Computed values

formula; symmetry; system; method; remark; surface energy σ [J m⁻²]
MnTe (manganese telluride); #216; (100) face; r²SCAN+rVV10; -; 0.51
SiI2Br; #12; (110) face; r²SCAN+rVV10; -; 0.10
strontium beryllium oxide Sr2BeO3; #15; (102) face; r2SCAN meta-GGA; -; 0.76
rubidium copper zirconium sulfide RbCuZrS3; #63; (011) face; r2SCAN meta-GGA; -; 0.47
strontium copper oxide Sr2Cu2O5; #33; (001) face; r²SCAN+U+rVV10; -; 0.87
beryl (Be3Al2Si6O18); -; (10-11) face; r2SCAN meta-GGA; -; 1.68
intermetallic Pd5Au7; #12; (40-1) face; r2SCAN meta-GGA; perhaps lowered by a distortion; 1.23
cesium silver fluoride Cs2AgF6; #139; (301) face; r2SCAN meta-GGA; -; 0.16
orthorhombic SiSe2; Ibam; (100) surface; r²SCAN+rVV10; -; 0.14
Sr2ZnTeO6; #12; (110) face; r2SCAN meta-GGA; -; 1.04
intermetallic PdAu3; #139; (110) face; r2SCAN meta-GGA; -; 1.25
Li4FeSbO6; #5; (021) face; r²SCAN+U; -; 1.09
Sr3Cu2Sc2O5S2; #139; (101) face; r2SCAN meta-GGA; -; 0.90
Y2TeSe2; #71; (010) face; r²SCAN+rVV10; -; 0.51
intermetallic Sr2Rh; #225; (211) face; r2SCAN meta-GGA; -; 0.40
Al2CTe; #122; (101) face; r2SCAN meta-GGA; may be polar; 1.18
intermetallic Zr5CuSn3; #193; (0001) face; r2SCAN meta-GGA; -; 1.59
SrGa4Se7; Pmn21; (010) surface; r2SCAN meta-GGA; -; 0.46
zinc indium aluminum oxide ZnInAlO4; #63; (130) face; r2SCAN meta-GGA; -; 1.35
niobium copper silicide Nb5Cu4Si4; #87; (231) face; r2SCAN meta-GGA; -; 2.23
Ti2NbPd; P4/mmm; (001) surface; r2SCAN meta-GGA; -; 1.90
iron rhodium boride FeRh6B3; #8; (001) face; r2SCAN meta-GGA; -; 2.18
LaO(NO3) (lanthanum oxynitrate); #59; (001) face; r2SCAN meta-GGA; -; 0.06
spinel magnesium chromite; -; (311) face; GGA-PBEsol; -; 1.78